Computed values

r²SCAN+rVV10 on rev-vdW-DF2 geometries gives an ordered monolayer of the phosphonic acid C12H27O3P (R-PO(OH)2 → RPO3H* + ½ H2, R = dodecyl) on bare Al(111) (3.63 molecules per nm², 1 per cell) (remark: not checked against measurements) a work function of the uncoated surface of 4.17 eV. BEEF-vdW on rev-vdW-DF2 geometries predicts that an ordered monolayer of the carboxylic acid C13H23F3O2 (R-COOH → RCOO* + ½ H2, R = 12,12,12-trifluorododecyl) on Ir(111) (clean surface) (surface density 4.49 molecules per nm², 2 in each cell) (remark: not checked against measurements) has a work function of the uncoated surface of 5.72 eV. optB88-vdW on rev-vdW-DF2 geometries gives an ordered monolayer of the carboxylic acid C7HF5O2 (R-COOH → RCOO* + ½ H2, R = pentafluorophenyl) on Ag(111) (clean surface) (surface density 3.47 molecules per nm², 2 in each cell) (remark: not checked against measurements; noisy by about 0.05 eV) a work function of the uncoated surface of 4.79 eV. optB88-vdW on rev-vdW-DF2 geometries predicts that an ordered monolayer of the thiol C11H24OS (R-SH → RS* + ½ H2, R = 11-hydroxyundecyl) on Pt(111) (clean surface) (surface density 5 molecules per nm², 1 in each cell) (remark: not checked against measurements; noisy by about 0.05 eV) has a work function of the uncoated surface of 5.99 eV. optB88-vdW on rev-vdW-DF2 geometries gives an ordered monolayer of the phosphonic acid C18H39O3P (R-PO(OH)2 → RPO3* + H2, R = octadecyl) on bare Co(0001) (4.76 molecules per nm², 1 per cell) (remark: not checked against measurements; noisy by about 0.05 eV) a work function of the uncoated surface of 5.23 eV. optB88-vdW on rev-vdW-DF2 geometries predicts that an ordered monolayer of the alcohol C4H10O (R-OH → RO* + ½ H2, R = butyl) on Rh(111) (clean surface) (surface density 5.36 molecules per nm², 1 in each cell) (remark: not checked against measurements; noisy by about 0.05 eV) has a work function of the uncoated surface of 5.46 eV.